First-principles data

| crystal | space group | case | functional | result |
|---|---|---|---|---|
| Pb2P2S7 | C2 | -0.5% uniaxial strain along [001] | mBJ | computed smallest valence-to-conduction band gap at the same k-point 2.729 eV |
| In3BN4 | Pm, monoclinic | - | PET-OMAD-S (machine-learned potential) | formation enthalpy -0.01 eV/atom |